r2SCAN meta-GGA gives Cr1 Ni6 Si1 (P4/mmm) a bulk modulus of 209 GPa. r2SCAN meta-GGA gives B2 Nb1 Ni2 V1 (P21/m) a bulk modulus of 273 GPa. r2SCAN meta-GGA predicts that Mo2 O8 Zr1 (P-3m1) has a bulk modulus of 29 GPa. Experiment gives Mo2 O8 Zr1 (α, P-31c) a bulk modulus of 17 GPa. r2SCAN meta-GGA gives TaVCr (Imma) a bulk modulus of 235 GPa. r2SCAN meta-GGA predicts that P1 S3 Y3 (R3c) has a bulk modulus of 72 GPa. r2SCAN meta-GGA predicts that Fe1 Ge1 Ta1 (Amm2) has a bulk modulus of 190 GPa. DFT (PBE) predicts that ordered TiTa0.5Nb1.5 (P4mm) has a bulk modulus of 145 GPa. r2SCAN+rVV10 gives As3 Ba2 Cu3 K1 (P-62m) a bulk modulus of 56 GPa. r2SCAN meta-GGA gives Cu3 O12 Ru4 (P-1) a bulk modulus of 126 GPa. r2SCAN meta-GGA gives ScAg2 (I4/mmm) a bulk modulus of 99 GPa. r2SCAN meta-GGA predicts that Cs1 O2 Pt1 (C2/m) has a bulk modulus of 31 GPa. DFT (PBE) gives TmCrO4 (I41/amd) a bulk modulus of 134 GPa.